Within DFT (r2SCAN), CaCu2GeSi in #107 (remark: metallic, and in good metals electrons carry most of the heat) is found to have an electronic thermal conductivity κe at 300 K estimated using the Wiedemann-Franz law of 80 W/(m·K), a K/G of 1.75, a compressional wave velocity of 5.57 km s⁻¹, a shear-wave speed cs of 3.17 km s⁻¹, a vm of 3.53 km s⁻¹, a Debye characteristic temperature of 412 K and a minimum lattice thermal conductivity of 1.0 W/(m·K).
MnCrF5 in #15 was studied in r²SCAN+U, where its nearest-neighbour Cr–F distance equals 1.89 angstrom and its nearest-neighbour Mn–F distance equals 2.02 angstrom.
Within DFT (r2SCAN), La2FeGe4 in #38 is found to have a bulk modulus of 75 GPa.
Within DFT (r2SCAN), VMo2Mn5B2 in #127 is found to have a mean atoms-in-molecules (AIM) basin volume for V of 10.4 Å^3, a mean atoms-in-molecules (AIM) basin volume for Mo of 14.6 Å^3, a mean atoms-in-molecules (AIM) basin volume for Mn of 11.0 Å^3 and a mean atoms-in-molecules (AIM) basin volume for B of 9.1 Å^3.